DFT results

With MACE-MPA-0 (machine-learned potential), we obtain for ZnHg3Se4 in R3m (remark: without LO-TO splitting) a maximum zone-center phonon frequency (no LO-TO splitting) of 196 cm^-1.
With GGA-PBEsol, we obtain for RuIrNi2Si8 in P4/mmm, no. 123 (remark: without LO-TO splitting) a maximum zone-center phonon frequency (no LO-TO splitting) of 433 cm^-1.